Computed values

| Formula | Symmetry | Functional | Result |
|---|---|---|---|
| rhombohedral Al3IrLa2 | R-3m | DFT (r2SCAN) | number of 3p electrons per aluminum atom in filled states 2.1; centroid of the occupied Al 3p PDOS (E_F = 0) -2.83 eV |
| tetragonal GaCo5Nb2B2 | P4/mbm | DFT (r2SCAN) | number of 4p electrons per gallium atom in filled states 2.5; centroid of the occupied Ga 4p PDOS (E_F = 0) -3.93 eV; number of 2p electrons per boron atom in filled states 2.7; centroid of the occupied B 2p PDOS (E_F = 0) -4.53 eV |
| tetragonal Ru2HfY | P4/mmm | DFT (r2SCAN) | number of 4d electrons per yttrium atom in filled states 2.2; centroid of the occupied Y 4d PDOS (E_F = 0) -2.17 eV; number of 5d electrons per hafnium atom in filled states 2.8; centroid of the occupied Hf 5d PDOS (E_F = 0) -2.16 eV; number of 4d electrons per ruthenium atom in filled states 7.4; centroid of the occupied Ru 4d PDOS (E_F = 0) -1.86 eV |
| cubic ScAgCs2F6 | Fm-3m | DFT (r2SCAN) | number of 5p electrons per cesium atom in filled states 5.9; band center ε_5p − E_VBM of occupied Cs states -6.47 eV; number of 4d electrons per silver atom in filled states 10; band center ε_4d − E_VBM of occupied Ag states -0.64 eV; number of 3d electrons per scandium atom in filled states 1.1; band center ε_3d − E_VBM of occupied Sc states -3.95 eV |
| monoclinic Mo2FePbO8 | C2/m | r2SCAN+U | number of 4d electrons per molybdenum atom in filled states 3.4; band center ε_4d − E_VBM of occupied Mo states -5.71 eV; number of 2p electrons per oxygen atom in filled states 4.8; band center ε_2p − E_VBM of occupied O states -4.17 eV |
| rhombohedral Au2AgPdBa6 | R3 | DFT (r2SCAN) | number of 5d electrons per gold atom in filled states 9.9; centroid of the occupied Au 5d PDOS (E_F = 0) -4.78 eV |
| tetragonal Al2InAg3Se6 | I-4 | r2SCAN+rVV10 | number of 4d electrons per silver atom in filled states 9.9; band center ε_4d − E_VBM of occupied Ag states -3.03 eV; number of 5s electrons per indium atom in filled states 1.0; band center ε_5s − E_VBM of occupied In states -6.24 eV; number of 5p electrons per indium atom in filled states 1.6; number of 3p electrons per aluminum atom in filled states 1.6 |
| monoclinic Al2Ba2Si3 | C2/m | DFT (r2SCAN) | number of 5p electrons per barium atom in filled states 6.0; centroid of the occupied Ba 5p PDOS (E_F = 0) -13.49 eV; number of 3p electrons per aluminum atom in filled states 2.1; centroid of the occupied Al 3p PDOS (E_F = 0) -3.75 eV; number of 3p electrons per silicon atom in filled states 3.5; centroid of the occupied Si 3p PDOS (E_F = 0) -1.99 eV |
| orthorhombic IrRhRuTi | Pmmm | DFT (r2SCAN) | number of 5d electrons per iridium atom in filled states 7.9; centroid of the occupied Ir 5d PDOS (E_F = 0) -3.23 eV |
| C7H14Ag2N4S2 | P-1 | r2SCAN+rVV10 | number of 1s electrons per hydrogen atom in filled states 0.6; band center ε_1s − E_VBM of occupied H states -5.79 eV; number of 3p electrons per sulfur atom in filled states 4.3; band center ε_3p − E_VBM of occupied S states -3.14 eV |
| orthorhombic AlSrH5 | Pbcm | DFT (r2SCAN) | number of 3p electrons per aluminum atom in filled states 2.1; band center ε_3p − E_VBM of occupied Al states -3.13 eV; number of 1s electrons per hydrogen atom in filled states 1.3; band center ε_1s − E_VBM of occupied H states -2.39 eV |
| orthorhombic Ga9Rh2La3 | Immm | DFT (r2SCAN) | number of 5d electrons per lanthanum atom in filled states 2.2; centroid of the occupied La 5d PDOS (E_F = 0) -2.71 eV; number of 4f electrons per lanthanum atom in filled states 0.2; centroid of the occupied La 4f PDOS (E_F = 0) -1.75 eV; number of 4d electrons per rhodium atom in filled states 8.3; centroid of the occupied Rh 4d PDOS (E_F = 0) -2.41 eV |
| Sr2SbO2Te2 | C2/m | r2SCAN+rVV10 | number of 5s electrons per tellurium atom in filled states 1.9; centroid of the occupied Te 5s PDOS (E_F = 0) -11.08 eV; number of 5p electrons per tellurium atom in filled states 4.7; centroid of the occupied Te 5p PDOS (E_F = 0) -2.42 eV |
| monoclinic KSm(SO4)2·H2O | P2_1/c | DFT (r2SCAN) | number of 3p electrons per sulfur atom in filled states 1.2; band center ε_3p − E_VBM of occupied S states -5.94 eV; number of 2p electrons per oxygen atom in filled states 4.9; band center ε_2p − E_VBM of occupied O states -2.76 eV |
| SiO2 | P212121 | DFT (r2SCAN) | number of 3p electrons per silicon atom in filled states 0.9; band center ε_3p − E_VBM of occupied Si states -4.60 eV; number of 2p electrons per oxygen atom in filled states 5.2; band center ε_2p − E_VBM of occupied O states -2.71 eV |
| monoclinic WNiLi4O6 | C2 | r2SCAN+U | number of 3d electrons per nickel atom in filled states 8.2; band center ε_3d − E_VBM of occupied Ni states -2.60 eV; number of 5d electrons per tungsten atom in filled states 3.0; band center ε_5d − E_VBM of occupied W states -4.97 eV; number of 2p electrons per oxygen atom in filled states 5.1; band center ε_2p − E_VBM of occupied O states -2.85 eV |